Calculated properties

| formula | space group | functional | remark | top optical phonon [cm⁻¹] |
|---|---|---|---|---|
| AgNi8In3 | R3m | PET-OMat-S (machine-learned potential) | without LO-TO splitting | 329 |
| BaHfV₂O₈ | P3̄m1 | CHGNet 0.3.0 (machine-learned potential) | without LO-TO splitting | 907 |
| Sc5AsBi4 | Immm | PET-OMat-S (machine-learned potential) | without LO-TO splitting | 214 |
| SnPtNi₆ | P4/mmm | MACE-MPA-0 (machine-learned potential) | without LO-TO splitting | 238 |
| MgPbSe2 | P4/mmm | BEEF-vdW | without LO-TO splitting | 128 |
| K₂Li₂RhO₄ | C2/m | SevenNet-l3i5 (machine-learned potential) | without LO-TO splitting | 660 |
| SnZnSe2 | P4/mmm | PET-OMAD-S (machine-learned potential) | without LO-TO splitting | 149 |
| Cd₂GeSiN₄ | I4̄ | PET-OMAD-S (machine-learned potential) | without LO-TO splitting | 821 |
| Fe7Co | R-3m | EAM (force field) | without LO-TO splitting | 280 |
| InGaNSb | Pmmm | DFT-PBEsol | without LO-TO splitting | 237 |
| LaBiO3 | C2/m | DFT-PBEsol | without LO-TO splitting | 503 |
| Ti₃Ru₂Cu | P3̄m1 | MACE-MPA-0 (machine-learned potential) | without LO-TO splitting | 248 |
| Ti3Fe4 | I4/mmm | MACE-MPA-0 (machine-learned potential) | without LO-TO splitting | 276 |
| WCr₃P₆Sb₂ | Cm | SevenNet-l3i5 (machine-learned potential) | without LO-TO splitting | 385 |
| ZnSiPBi | Cc | DFT-PBEsol | without LO-TO splitting | 447 |
| MnFeF₆ | R3̄ | DFT-r2SCAN | not the ground state; without LO-TO splitting | 591 |